According to r2SCAN shifted to the HSE06 gap, Fr$_{4}$O$_{5}$Tc (No. 79) has a theoretical absorption threshold measured from the band-gap energy of 0.04 eV, a direct absorption onset at α = 10 μm⁻¹ of 2.20 eV, an absorption coefficient at 589 nm from direct transitions of 2.0 per μm and a maximum theoretical PV efficiency for a 0.5-micrometer-thick absorber (direct absorption only) of 11.3 %.